First-principles data

non-crystalline SiO2 with 4.1 surface OH groups per square nanometer, reaction [C4H10O2Si]H* + HfCp(NMe2)3 → [C4H10O2Si]Hf(C5H5)(NMe2)2* + HNMe2 (HfCp(NMe2)3 = (cyclopentadienyl)tris(dimethylamido)hafnium) at a full inhibitor layer of butyltrihydroxysilane (bound by Si(nBu)(OH)3 + H* → SiC4H11O2* + H2O; 2.8 per nm²), less one molecule per cell,, 1.45 nm² cell, gas at 10 Pa; transition-state theory on ωB97M-V//r2SCAN+rVV10 (remark: not checked against measurements; one patch of a glass that a learned potential made; the slab has a lower form; with estimated vibrations); log10 of the net rate per site in s⁻¹, ignoring competing reactions (150 °C) 4.1; log10 of the net rate per site in s⁻¹, ignoring competing reactions (250 °C) 4.1; log10 of the net rate per site in s⁻¹, ignoring competing reactions (350 °C) 4.0
Br adatom on a bare Rh(111) slab, coverage 1.01 per nm²; rev-vdW-DF2 (remark: the same calculation in r2SCAN+rVV10 missed its lab check); adsorption energy (negative if bound) -3.43 eV; adsorption energy (against half a free Br2 molecule) -2.19 eV
a single Cu adatom on Cu(100) with Au in a quarter of its top layer; r2SCAN+rVV10 (remark: the added element's arrangement is assumed); distance to the nearest Cu atom (at its lowest site) 2.35 Å; height above the clean surface's outermost atom (at its lowest site) 1.47 Å; Bader charge (at its lowest site) 0.08 e; magnitude of its Hirshfeld spin moment (at its lowest site) 0.00 μB
tetragonal Ca7Ni4Sn13 in P4/m, #83, r2SCAN structure; LAK; mean Fermi velocity 4.30 ×10⁵ m/s
Si, substitutional cerium dopant (CeSi); r2SCAN with HSE06 band edges (remark: not converged with the cell's size; less sure for a partly filled d or f shell; a charge may not be stable; not checked against measurements); transition level above valence band (+1/0) 0.66 eV; transition level below conduction band (+1/0) 0.48 eV; transition level above valence band (0/-1) 0.79 eV; transition level below conduction band (0/-1) 0.35 eV
anatase TiO2 (101) (bulk I41/amd, free-standing slab, 4 cation layers), 2×1 cell, with 2 H2O taken up on each face per 39 Å² cell; r2SCAN+rVV10 (remark: the same calculation in HSE06 missed its lab check; sensitive to the arrangement of H; the k-mesh can miss a band edge); ionisation energy (from the bulk band edge, mean of both faces) 6.64 eV
rutile SnO2 in P42/mnm, H on O's site, charge +1, no free-carrier scattering, 1e20 defects/cm³, averaged over directions; r2SCAN + T-matrix and Boltzmann transport (remark: this method missed its lab check on dopants that give free carriers; the defect's scattering is probably a little low; rough, as a distortion around the defect is nearly unstable); lattice thermal conductivity at 200 K 44.2 W/(m K); lattice thermal conductivity at 400 K 24.0 W/(m K); lattice thermal conductivity at 600 K 16.5 W/(m K)
monoclinic ScAl7N8 in Cm, #8, interstitial titanium (Ti_i), an ordered alloy; HSE06 (remark: a lower state may be missing; a further charge may be stable; this method missed its lab check); highest stable charge 4 e
CuAu-ordered GaAlAs2 in P-4m2, #115, substitutional tin on the gallium site (SnGa), an ordered alloy; HSE06; distance from the Sn atom to its nearest neighbour, As (charge +1) 2.58 Å; displacement of the Sn atom from the lattice site (charge +1) 0.00 Å
tetragonal MgRuSn4 in I4/mcm, #140, r2SCAN structure; r2SCAN; product ρλ of resistivity and mean free path (constant mean free path, along a) 74.7 ×10⁻¹⁶ Ω m²; product ρλ of resistivity and mean free path (constant mean free path, along c) 24.1 ×10⁻¹⁶ Ω m²; product ρλ of resistivity and mean free path (constant mean free path, from the conductivity's mean over directions) 44.0 ×10⁻¹⁶ Ω m²
gaseous TiCl3(NEt2), name: trichloro(diethylamido)titanium; r2SCAN-D4//ωB97X-D3(BJ) (remark: not checked against measurements); vertical ionization energy 8.87 eV; vertical electron affinity 1.16 eV; adiabatic electron affinity 1.74 eV; anion vertical detachment energy 2.03 eV
amorphous InGaZnO4, Ga atom (bonded to 4 O; 3.25 Å from the defect) at interstitial H (charge -1; as a hydroxyl; nearest metals Ga at 2.6 Å, Zn at 2.6 Å, Zn at 2.7 Å, In at 3.0 Å and Ga at 3.2 Å); r2SCAN (remark: such values missed their lab check; a learned potential made the glass; it may ionize in a larger cell; metals trap two of the electrons, and in HSE06 such forms are almost never as stable as charge +1; includes a lasting rearrangement of the glass); quadrupole coupling C_Q of ⁷¹Ga -26.4 MHz; field-gradient asymmetry η 0.50
chlorinated monoclinic HfO2(-111), with 9.2 Cl per nm², reaction Hf(HCOO)3* + Cl* → Hf vacancy + HfCl(HCOO)3(g) at a top Hf atom (originally bonded to 4 O and 3 Cl), 1.31 nm² cell; HSE06-D3(BJ)//r2SCAN+rVV10 (remark: not checked against measurements; includes the strain of a crowded layer; may include a rearrangement of the surface); desorption energy of the etch product 3.40 eV
monoclinic HfO2(010) between W(110) electrodes with 5.6 more O per nm², Hf atom (bonded to 5 O at 2.02 to 2.13 Å and 1 N at 2.13 Å; bonded to the added N; 2.9 Å into the monoclinic HfO2(010) from the electrode's outer plane) at N on O's site (1.7 Å into the monoclinic HfO2(010) from the electrode's outer plane) in a stack; r2SCAN ΔSCF (remark: atoms' shifts narrowly missed their lab check; one small model of the interface; the oxide's binding energies are probably too high); difference of the Hf 4f binding energy from that of gaseous HfF4 (the solid's counted from the Fermi level, and the gas's from the vacuum level) -8.81 eV
bare TiSi2 (C54) (001), reaction Ru(tmm)(CO)3 → Ru(tmm)(CO)2* + CO* (Ru(tmm)(CO)3 = tricarbonyl(trimethylenemethane)ruthenium) at a full inhibitor layer of acetic acid (bound by AcOH → C2H3O2* + H*; 3.2 per nm²), less one molecule per cell,, 1.57 nm² cell; optB88-vdW//r2SCAN+rVV10 (remark: not checked against measurements; a spectator ligand has slipped on or left its metal; from a constrained structure, not a true saddle; its electronic state is in doubt; the slab has a lower form); activation barrier (from the adsorbed state) 0.78 eV
orthorhombic Si2N2O in Cmc21, #36, substitutional fluorine on the oxygen site complexed with substitutional phosphorus on the silicon site (FO–PSi), charge 0, atom: P with 3 N at 1.73 to 1.76 Å, part of the defect; r2SCAN ΔSCF (remark: such values missed their lab check, which had only other elements); core-level P 2p binding-energy shift (relative to P on Si's site at charge +1) -3.59 eV; initial-state part of the P 2p shift (relative to P on Si's site at charge +1) -3.46 eV; final-state (screening) part of the P 2p shift (relative to P on Si's site at charge +1) -0.13 eV